First-principles data

interstitial B at the Σ3 (111)[1-10] symmetric tilt grain boundary in CsCl-type RuAl, one solute atom per 0.62 nm² by DFT-PBEsol (remark: not checked against measurements) => E_seg,min (bulk interstitial reference in RuAl, negative = bound) -0.25 eV